Simulation summary

KLaTi2O6 (Amm2), +2.4% shear strain between [001] and [100] | DFT-PBE | energy relative to the unstrained structure: 1.873 meV per atom | shear stress τ: 2.074 GPa